First-principles data

formula & case & method & remark & electron affinity χ [eV] \\
\hline
Sb2SeTe2 & sheet, two layers, turned 180°, Te over Sb & PBE+D3(BJ) & doubtful & 4.88 \\
BiSbSe2Te & 2D form & r2SCAN+D3(BJ) & - & 4.56 \\
MoTe2 (molybdenum(IV) telluride) & 2D form, two layers, turned 180°, Te over a hollow & DFT-PBE & - & 3.77 \\
SnS2 & sheet, two layers, turned 180°, S over Sn & DFT (LDA) & - & 5.63 \\
ordered AlTe0.5Se0.5 & 2D form, two layers, parallel, Se over Te & HSE06@PBE & doubtful & 3.41 \\
Bi2SeTe2 & 2D form, two layers, parallel, Te over Se & PBE+D3(BJ) & - & 4.55 \\
BiSbSeTe2 & sheet, two layers, parallel, Te over Te & PBE+D3(BJ) & doubtful & 4.33 \\
SnSiCS & 2D form, two layers, turned 180°, Sn over Sn & HSE03 & doubtful & 3.54 \\